Relaxed structures from a DFT study of the gas-phase ligand exchange HfHCl3 + SiH4 → HfH2Cl2 + SiH3Cl

They can include metastable forms and fragments. Learned potentials proposed many of the starting structures.

The products' complex (3 Cl, 5 H, 1 Hf and 1 Si atoms, singlet), relaxed in ωB97X-D3(BJ):
10
pbc="F F F"
Hf 1.164 1.181 0.355
Cl 3.453 1.497 0.595
Cl -1.292 0.708 -0.736
Cl 0.176 1.231 2.475
H 0.766 2.645 -0.69
Si -1.329 -1.378 -0.446
H -0.805 -1.655 0.902
H 1.198 -0.523 -0.377
H -2.768 -1.709 -0.539
H -0.562 -1.998 -1.539
